| formula | space group | functional | harmonic mean of the directional hole effective masses [m_e] | Voigt–Reuss–Hill shear modulus [GPa] | Young's modulus E in the Hill approximation [GPa] | ν_H | longitudinal wave velocity of the polycrystalline aggregate [km/s] |
|---|---|---|---|---|---|---|---|
| InSbS₄ | C2/m, #12 | DFT (r2SCAN) | 0.820 | 16.10 | 39.78 | 0.235 | 3.341 |